{"formula": "cubic boron nitride", "case": "vacancy–Si complex (VB–SiB), charge -1, spin 1/2, about Cs symmetry, nucleus: B with 4 N at 1.52 to 1.59 Å, 1.52 Å from the atom with the most spin", "xc": "PBEsol on HSE06 geometries", "a_iso(¹¹B) [MHz]": -12.8, "b(¹¹B) (A∥ = a + 2b) [MHz]": 2.23, "e²qQ/h for ¹¹B [MHz]": 0.51, "integrated spin magnetization in the atom's Voronoi volume [electrons]": -0.002}